DFT results

r2SCAN+rVV10 run on hydroxylated rutile SnO2(110) bearing 4.7 terminal and 4.7 bridging OH nm⁻², in which Br has replaced 0.8 OH nm⁻², 1.29 nm² supercell (remark: from a provisional projection; sensitive to the slab's thickness) finished: initial mean ICOHP of intact Sn–O backbonds, surface Sn later bonded to 1 added Br = -4.54 eV, mean ICOHP per intact Sn–O back bond in the modified surface, surface Sn carrying 1 added Br = -4.53 eV
r2SCAN+rVV10 run on originally bare (1-102) face of alpha-Al2O3 after uptake of 1.6 HBr molecules per square nanometer, 1.22 nm² supercell (remark: from a provisional projection) finished: initial mean ICOHP of intact Al–O backbonds, surface Al later bonded to 1 added Br = -5.00 eV, mean ICOHP per intact Al–O back bond in the modified surface, surface Al carrying 1 added Br = -4.14 eV
r2SCAN+rVV10 run on α-quartz SiO2(10-10) with 7.6 vicinal silanols per nm², after replacing 2.3 OH per nm² by Cl, 1.31 nm² supercell (remark: from a provisional projection) finished: initial mean ICOHP of intact Si–O backbonds, surface Si later bonded to 1 added Cl = -8.96 eV, mean ICOHP per intact Si–O back bond in the modified surface, surface Si carrying 1 added Cl = -8.97 eV
r2SCAN+rVV10 run on initially bare rutile TiO2(110) surface at HBr coverage of 5.2 nm⁻², 1.15 nm² supercell (remark: a rebuilt layer, which a real surface needn't reach; from a provisional projection; sensitive to the slab's thickness) finished: initial mean ICOHP of intact Ti–O backbonds, surface Ti later bonded to 1 added Br = -4.24 eV
r2SCAN+rVV10 run on initially bare tetragonal SrTiO3(001), TiO2-ended, after adsorbing 7.4 HCl per nm², 1.21 nm² cell (remark: a rebuilt layer, which a real surface needn't reach; from a provisional projection) finished: initial mean ICOHP of intact Ti–O backbonds, surface Ti later bonded to 1 added Cl = -4.84 eV, mean ICOHP per intact Ti–O back bond in the modified surface, surface Ti carrying 1 added Cl = -4.49 eV